Simulation summary

| Compound | Symmetry | System | Functional | Result |
|---|---|---|---|---|
| hexagonal cesium zinc trifluoride | P63/mmc | - | DFT (r2SCAN) | crystal density 5.43 g/cc; formation energy with respect to competing phases 9 meV atom⁻¹; cohesive energy Ec 3.74 eV atom⁻¹ |
| rhombohedral Mg3SiB2O12C2 | R-3 | - | r²SCAN+rVV10 | formation energy -2.54 eV atom⁻¹ |
| pseudo-scheelite cesium perrhenate | - | - | PBE0 | calculated band gap 7.09 eV |
| tetragonal AlAuTe2 | I-42d | temperature: 600, bands: hse06, carriers: holes, doping: 19 | r²SCAN's bands fitted to HSE06's (with spin-orbit coupling) | bandgap of the input band structure (HSE06 with SOC) 1.26 eV |